non-polar orthorhombic (Pbcn) HfO2 with Tm on 6.25% of the cation sites and compensating vacancies on 1.56% of the O sites (stress-free, one quasi-random Hf30Tm2O63 cell) was studied in r2SCAN+rVV10, where its effective coordination number of Tm equals 5.4, its mean bond length of Tm equals 2.199 Å, its effective coordination number of Hf equals 5.7, its mean bond length of Hf equals 2.078 Å, its effective coordination number of O equals 2.9 and its mean bond length of O equals 2.083 Å.